Computed values

At the r²SCAN+U level, CoSbAsO6 (space group P-31c) shows a Co 3d electron count per atom (filled states) of 7.1, a VBM-referenced center of mass of the occupied Co 3d partial DOS of -2.22 eV, a Sb 5s electron count per atom (filled states) of 0.7, a VBM-referenced center of mass of the occupied Sb 5s partial DOS of -8.38 eV, a Sb 5p electron count per atom (filled states) of 1.1 and a VBM-referenced center of mass of the occupied Sb 5p partial DOS of -5.00 eV. At the DFT (r2SCAN) level, Y3CoCu (space group C2/m) shows an Y 4d electron count per atom (filled states) of 2.1, a barycentre of the filled part of the Y 4d band referenced to the Fermi energy of -1.52 eV, a Co 3d electron count per atom (filled states) of 7.9, a barycentre of the filled part of the Co 3d band referenced to the Fermi energy of -1.85 eV, a Cu 3d electron count per atom (filled states) of 9.7 and a barycentre of the filled part of the Cu 3d band referenced to the Fermi energy of -3.34 eV. According to r²SCAN+rVV10, ZnCd2AsI3 (space group Pm) has an As 4p electron count per atom (filled states) of 4.6, a VBM-referenced center of mass of the occupied As 4p partial DOS of -1.71 eV, an I 5p electron count per atom (filled states) of 5.6 and a VBM-referenced center of mass of the occupied I 5p partial DOS of -2.65 eV. At the DFT (r2SCAN) level, PtIn6Ga2O8 (space group Fm-3m) shows a Pt 5d electron count per atom (filled states) of 8.9, a VBM-referenced center of mass of the occupied Pt 5d partial DOS of -2.62 eV, an In 5s electron count per atom (filled states) of 0.9, a VBM-referenced center of mass of the occupied In 5s partial DOS of -4.18 eV, an In 5p electron count per atom (filled states) of 1.1 and a VBM-referenced center of mass of the occupied In 5p partial DOS of -2.99 eV. At the DFT (r2SCAN) level, FeNbGe (space group Amm2) shows a Nb 4d electron count per atom (filled states) of 4.4, a barycentre of the filled part of the Nb 4d band referenced to the Fermi energy of -2.82 eV, a Fe 3d electron count per atom (filled states) of 6.8, a barycentre of the filled part of the Fe 3d band referenced to the Fermi energy of -2.80 eV, a Ge 4s electron count per atom (filled states) of 1.3 and a barycentre of the filled part of the Ge 4s band referenced to the Fermi energy of -10.10 eV. According to DFT (r2SCAN), Pt3Rh3V2 (space group Pm) has a V 3d electron count per atom (filled states) of 3.8, a barycentre of the filled part of the V 3d band referenced to the Fermi energy of -2.49 eV, a Rh 4d electron count per atom (filled states) of 8.2, a barycentre of the filled part of the Rh 4d band referenced to the Fermi energy of -3.16 eV, a Pt 5d electron count per atom (filled states) of 8.8 and a barycentre of the filled part of the Pt 5d band referenced to the Fermi energy of -4.25 eV. According to r²SCAN+U+rVV10, CrRb2BrCl3 (space group Aea2) has a Rb 4p electron count per atom (filled states) of 6.0, a VBM-referenced center of mass of the occupied Rb 4p partial DOS of -10.99 eV, a Cr 3d electron count per atom (filled states) of 4.6, a VBM-referenced center of mass of the occupied Cr 3d partial DOS of -2.15 eV, a Br 4p electron count per atom (filled states) of 5.7 and a VBM-referenced center of mass of the occupied Br 4p partial DOS of -3.02 eV. According to r²SCAN+rVV10, CuYSrTeS2 (space group Cmcm) has an Y 4d electron count per atom (filled states) of 1.9, a Cu 3d electron count per atom (filled states) of 9.8, a VBM-referenced center of mass of the occupied Cu 3d partial DOS of -2.42 eV, a Te 5s electron count per atom (filled states) of 1.7, a VBM-referenced center of mass of the occupied Te 5s partial DOS of -11.31 eV and a Te 5p electron count per atom (filled states) of 4.9.